Computed values

Within r2SCAN, Nb9PdAs7 (P-6) is found to have a ρλ product along the least favorable axis of 74.8 ×10⁻¹⁶ Ω m². Within r2SCAN, MgZr2Zn2 (Cmmm) is found to have a ρλ product along the least favorable axis of 18.3 ×10⁻¹⁶ Ω m². Within r2SCAN, La8PdZn2 (C2/m) is found to have a ρλ product along the least favorable axis of 31.7 ×10⁻¹⁶ Ω m². the Sr-Pd-Cu-Ga compound Sr2Pd3CuGa4 (P-4m2) was studied in r2SCAN, where its ρλ product along the least favorable axis equals 23.6 ×10⁻¹⁶ Ω m². Within r2SCAN, the Hf-Nb-Ru compound Hf2NbRu3 (P4/mmm) is found to have a ρλ product along the least favorable axis of 29.5 ×10⁻¹⁶ Ω m². the Nb-Ru-Pt-Ga compound NbRuPtGa (I-4m2) was studied in r2SCAN, where its ρλ product along the least favorable axis equals 88.0 ×10⁻¹⁶ Ω m². Within r2SCAN, the Er-Au-Al compound ErAuAl (Pnma) is found to have a ρλ product along the least favorable axis of 28.8 ×10⁻¹⁶ Ω m². Within r2SCAN, the La-Pt-Au-Al compound La2PtAuAl6 (P4mm) is found to have a ρλ product along the least favorable axis of 23.1 ×10⁻¹⁶ Ω m². the Ni-Rh-Ga compound Ni4RhGa5 (P4/mmm) was studied in r2SCAN, where its ρλ product along the least favorable axis equals 11.6 ×10⁻¹⁶ Ω m². Within r2SCAN, Pd4AuSn (C2/m) is found to have a ρλ product along the least favorable axis of 13.7 ×10⁻¹⁶ Ω m². Within r2SCAN, the Ti-Ru-Al compound Ti5Ru6Al (Immm) is found to have a ρλ product along the least favorable axis of 25.7 ×10⁻¹⁶ Ω m². Mn6ZnGe6 (manganese zinc germanide) (P6/mmm) was studied in r2SCAN, where its ρλ product along the least favorable axis equals 23.0 ×10⁻¹⁶ Ω m² and its current spin polarisation P equals 36 %. the Sr-Ni-Ga compound Sr3NiGa2 (Pnma) was studied in r2SCAN, where its ρλ product along the least favorable axis equals 67.8 ×10⁻¹⁶ Ω m². Within r2SCAN, SrIn6Ga2 (P4/mmm) is found to have a ρλ product along the least favorable axis of 17.9 ×10⁻¹⁶ Ω m². Within r2SCAN, the La-Pd-Bi compound LaPd15Bi4 (P4/mmm) is found to have a ρλ product along the least favorable axis of 65.6 ×10⁻¹⁶ Ω m². Within r2SCAN, the V-Rh-Ir compound V5RhIr4 (P4/mmm) is found to have a ρλ product along the least favorable axis of 10.9 ×10⁻¹⁶ Ω m² and a current spin polarisation P of 7 %. Within r2SCAN, Y3Tl5 (Cmcm) is found to have a ρλ product along the least favorable axis of 25.5 ×10⁻¹⁶ Ω m². the Ta-Co-Ni compound TaCoNi6 (P4/mmm) was studied in r2SCAN, where its ρλ product along the least favorable axis equals 20.6 ×10⁻¹⁶ Ω m². Within r2SCAN, the Pd-Pt-Zn compound PdPtZn (Cm) is found to have a ρλ product along the least favorable axis of 17.5 ×10⁻¹⁶ Ω m². Within r2SCAN, the Mn-Ga-Al compound Mn3Ga2Al (Cmmm) is found to have a ρλ product along the least favorable axis of 28.3 ×10⁻¹⁶ Ω m². Within r2SCAN, the Cu-Ni-Sn compound Cu2NiSn (P4/mmm) is found to have a ρλ product along the least favorable axis of 8.61 ×10⁻¹⁶ Ω m². the Sc-Fe-Ru compound Sc4FeRu (P4/mmm) was studied in r2SCAN, where its ρλ product along the least favorable axis equals 59.5 ×10⁻¹⁶ Ω m². Within r2SCAN, YPdGe (yttrium palladium germanide) (Imm2) is found to have a ρλ product along the least favorable axis of 50.8 ×10⁻¹⁶ Ω m². Within r2SCAN+rVV10, MnTeS (P3m1) is found to have a ρλ product along the least favorable axis of 29.2 ×10⁻¹⁶ Ω m² and a current spin polarisation P of 63 %. Within r2SCAN, the Y-Ga-Al compound Y5GaAl2 (I4/mcm) is found to have a ρλ product along the least favorable axis of 63.0 ×10⁻¹⁶ Ω m² and a current spin polarisation P of 8 %. Within r2SCAN, CaLaY2S4 (P2/m) is found to have a ρλ product along the least favorable axis of 18.1 ×10⁻¹⁶ Ω m². Within r2SCAN, Pd5TlSe (palladium thallium selenide) (P4/mmm) is found to have a ρλ product along the least favorable axis of 20.5 ×10⁻¹⁶ Ω m². the Ta-Rh-Pd compound TaRhPd2 (P4/mmm) was studied in r2SCAN, where its ρλ product along the least favorable axis equals 38.6 ×10⁻¹⁶ Ω m². Within r2SCAN, SrNi4Sn6 (I-42m) is found to have a ρλ product along the least favorable axis of 19.6 ×10⁻¹⁶ Ω m². Within r2SCAN+rVV10, the Ba-Rh-Pt compound Ba8Rh2Pt (C2/m) is found to have a ρλ product along the least favorable axis of 53.4 ×10⁻¹⁶ Ω m². the Mg-Pt-Ga compound Mg6PtGa2 (P-62m) was studied in r2SCAN, where its ρλ product along the least favorable axis equals 15.1 ×10⁻¹⁶ Ω m². Within r2SCAN, HfRh2IrB (hafnium rhodium iridium boride) (P4/mmm) is found to have a ρλ product along the least favorable axis of 314 ×10⁻¹⁶ Ω m².